First-principles data

Task: estimate the GGA-PBEsol result for HfSi (C2/c, #15).
Answer: elastic Debye temperature θ<sub>D</sub> 405.1 K